First-principles data

harmonic transition-state theory on r2SCAN+rVV10//rev-vdW-DF2 predicts that CH<sub>3</sub>C(O)<sub>2</sub>CC(O)O(a) → CH<sub>3</sub>C(O)O(a) + CC(O)O(a) on the rhodium (100) surface (remark: the same calculation in rev-vdW-DF2 missed its lab check on barriers) has a log10 of the forward rate constant in s⁻¹ (200 °C) of 5.4, a log10 of the forward rate constant in s⁻¹ (300 °C) of 6.9, a log10 of the forward rate constant in s⁻¹ (400 °C) of 7.9 and a log10 of the backward rate constant in s⁻¹ (300 °C, per site at unit coverages) of -1.8. harmonic transition-state theory on r2SCAN+rVV10//rev-vdW-DF2 predicts that the reaction Ru(C2H5)Cp(CO)2* → Ru(C2H4)Cp(CO)2* + H* on Ru(10-15) precovered with 1.8 (Cp) per nm² (supercell area of 1.69 nm²) (remark: the same calculation in rev-vdW-DF2 missed its lab check on clean surfaces' barriers; the barrier may be far too high, as the path may not begin at the reactant's lowest pose; may be too fast, as any rise to the separated fragments isn't counted) has a log10 of the forward rate constant in s⁻¹ (200 °C) of 2.7, a log10 of the forward rate constant in s⁻¹ (300 °C) of 4.4, a log10 of the forward rate constant in s⁻¹ (400 °C) of 5.6 and a log10 of the reaction probability per collision from the gas (300 °C, if the layer doesn't block it) of 0.0. harmonic transition-state theory on optB88-vdW//rev-vdW-DF2 predicts that the elementary step Mo(C<sub>6</sub>H<sub>6</sub>)<sub>2</sub>(ads) → Mo(cyclo[CCHCHCHCHCH])(C<sub>6</sub>H<sub>6</sub>)(ads) + H(ads) on Mo(321) precovered with 1.2 C<sub>6</sub>H<sub>6</sub> nm⁻² (supercell area of 1.67 nm²) (remark: the same calculation in rev-vdW-DF2 missed its lab check on clean surfaces' barriers; an adsorbate's ring lies on the surface, and has nearly left its metal; DFT didn't follow the whole path; may be too fast, as any rise to the separated fragments isn't counted) has a log10 of the forward rate constant in s⁻¹ (200 °C) of 8.4, a log10 of the forward rate constant in s⁻¹ (300 °C) of 9.2 and a log10 of the forward rate constant in s⁻¹ (400 °C) of 9.7. harmonic transition-state theory on r2SCAN+rVV10//rev-vdW-DF2 gives the reaction Ir(cyclo[C(CH2)CHCHCHCH])* → Ir* + cyclo[C(CH2)CHCHCHCH]* on Ir(100) (remark: the same calculation in rev-vdW-DF2 missed its lab check on barriers; an adsorbate's ring lies on the surface, and has nearly left its metal) a log10 of the forward rate constant in s⁻¹ (200 °C) of -2.7, a log10 of the forward rate constant in s⁻¹ (300 °C) of 0.1 and a log10 of the forward rate constant in s⁻¹ (400 °C) of 2.1.